Computed values

At the SevenNet-0+D3(BJ) (machine-learned potential) level, ordered Ba₀.₂₅Sr₀.₂₅Ca₀.₅F₂ in P2/m, #10 shows a formation energy per atom of -3.93 eV atom⁻¹.
At the PBE+D3(BJ) level, ordered WS₀.₅Se₁.₅ in C2/m, #12 shows a formation energy per atom of -0.65 eV atom⁻¹.
At the DFT-PBE level, HfFePb in P-62m (remark: doubtful: it includes the strain energy of another functional's geometry) shows a formation energy per atom of 0.19 eV atom⁻¹.
According to rev-vdW-DF2, an ultrathin sheet of HfPt₃Se₄Te₄ in P3m1, #156 (number of layers: 1) has a formation energy per atom of -0.36 eV atom⁻¹.
According to DFT-r2SCAN, Ni₃Al₄ in C2/m, #12 (remark: doubtful: it includes the strain energy of another functional's geometry) has a formation energy per atom of -0.51 eV atom⁻¹.
At the PET-OMat-S (machine-learned potential) level, Li₃SbS₃ in R3̄, #148 shows a formation energy per atom of -0.94 eV atom⁻¹.
According to PET-OMat-S (machine-learned potential), CsAu₃S₂ in P3̄m1, #164 has a formation energy per atom of -0.54 eV atom⁻¹.
At the DFT-PBEsol level, TiSiO₄ in C2/m, #12 shows a formation energy per atom of -2.87 eV atom⁻¹.
At the optB88-vdW level, Ga₅N₂SbAs₂ in P1, #1 (remark: doubtful: it includes the strain energy of another functional's geometry) shows a formation energy per atom of -0.17 eV atom⁻¹.
At the r2SCAN+D3(BJ) level, ordered InTe₀.₅Se₀.₅ in P6₃mc, #186 shows a formation energy per atom of -0.54 eV atom⁻¹.
At the revTPSS level, TaVWN₃ in P6̄, #174 (remark: doubtful: it includes the strain energy of another functional's geometry) shows a formation energy per atom of -0.81 eV atom⁻¹.
According to PET-OMat-S (machine-learned potential), ordered Na₂AuSb₀.₅As₀.₅ in Amm2, #38 has a formation energy per atom of -0.48 eV atom⁻¹.
According to DFT-PBE, Al₃P₂As in I4̄m2, #119 has a formation energy per atom of -0.58 eV atom⁻¹.
According to PET-MAD-S 1.6 (machine-learned potential), Hf₃Rh₃Si₂Ge in P6̄, #174 has a formation energy per atom of -1.05 eV atom⁻¹.
According to DFT-PBE, ordered Sr₀.₂₅Ca₀.₇₅O in R3̄m, #166 (remark: doubtful: it includes the strain energy of another functional's geometry) has a formation energy per atom of -2.86 eV atom⁻¹.
According to PET-OMat-S (machine-learned potential), MgNiTe₄ in P2₁/c, #14 has a formation energy per atom of -0.32 eV atom⁻¹.